First-principles data

| crystal | case | functional | remark | ⁶⁷Zn quadrupolar coupling constant C_Q [MHz] |
|---|---|---|---|---|
| amorphous InGaZnO4 (cooled at 3 K/ps) | Zn atom (bonded to 4 O; 3.98 Å from the defect) at interstitial H (charge -1; as H on metal; nearest metals In at 1.8 Å, Zn at 1.9 Å, Zn at 2.1 Å, Zn at 2.3 Å and In at 3.2 Å) | HSE06 on r²SCAN geometries | such values missed their lab check; a learned potential made the glass; usually not the lowest form at this charge; includes a lasting rearrangement of the glass | 14.1 |